Computed values

- A15 V3Sn (Pm-3n), -1.5% axial strain in the [110] direction: GAM (remark: without LO-TO splitting) highest zone-center phonon 281 cm⁻¹
- PbHg2ZnSe4 (Pm): r²SCAN (remark: without LO-TO splitting) highest zone-center phonon 206 cm⁻¹
- Sb3AlSe2S2Te2 (Cm): PET-OMat-S+D3(BJ) (machine-learned potential) (remark: without LO-TO splitting) highest zone-center phonon 333 cm⁻¹
- RbKZnSn (P21/m), biaxial ε∥ = +1.2%, (001) plane: r²SCAN (remark: without LO-TO splitting) highest zone-center phonon 237 cm⁻¹
- spinel Ni2GeO4, biaxial ε∥ = +1%, (001) plane: GGA-PBEsol (remark: without LO-TO splitting) highest zone-center phonon 663 cm⁻¹
- SbS2 (C2/m), biaxial ε∥ = -0.5%, (001) plane: r2SCAN+D3(BJ) (remark: without LO-TO splitting) highest zone-center phonon 484 cm⁻¹
- Cu2ZnSiS4 (Pc), -2% axial strain in the [100] direction: r²SCAN (remark: without LO-TO splitting) highest zone-center phonon 521 cm⁻¹
- IrAsTe (Pmn21), biaxial ε∥ = -1%, (100) plane: GGA-PBEsol (remark: without LO-TO splitting) highest zone-center phonon 278 cm⁻¹